{"formula": "single Au atom adsorbed on the Se side of free-standing 2H Janus MoSSe monolayer", "xc": "r2SCAN+rVV10+SOC", "remark": "such values missed their lab check", "trap level Et − Ev (+1/0) [eV]": 0.02, "trap depth Ec − Et (+1/0) [eV]": 1.57, "(+1/0) charge transition level relative to the vacuum level [eV]": -5.79, "trap level Et − Ev (0/-1) [eV]": 1.32, "trap depth Ec − Et (0/-1) [eV]": 0.28, "(0/-1) charge transition level relative to the vacuum level [eV]": -4.50}
{"formula": "an O vacancy near the interface of Hf0.5Zr0.5O2/SiO2 on Si(001)", "case": "1.8 Å into the amorphous Hf0.5Zr0.5O2 from interface 3, the second interface of SiO2 with Hf0.5Zr0.5O2, at a site bonded to 1 Hf + 1 Si", "xc": "DFT-HSE06", "remark": "one site in one model; one charge is only metastable; not converged with the cell's size; this method missed its lab check; includes rebonding", "mass-weighted atomic displacement on charge capture or emission, ΔQ (+1/0) [amu^½ Å]": 13.3}
{"formula": "SiClI adsorbed on Mo/Si-terminated tetragonal MoSi2(110)", "xc": "RPBE//rev-vdW-DF2", "remark": "the same calculation in rev-vdW-DF2 missed its lab check; some starts fell apart, so it may be short-lived", "formation energy (gas-phase reference states: HCl, SiH4, HI, H2) [eV]": -1.93}
{"formula": "aqueous [Al(NH2OH)(OH)(H2O)4]²⁺", "case": "octahedral, singlet, ligand bound by 1 O on N, protonated at amine N; ligand, in any protonation state: hydroxylamine", "xc": "ωB97M-V/SMD//B3LYP-D4 with no outer waters", "Wiberg bond order from Al to the ligand's O on N": 0.47, "Al–OH Wiberg bond index": 0.56, "lowest Al–OH2 Wiberg bond index": 0.33, "maximum aluminum–water bond order (Wiberg)": 0.34}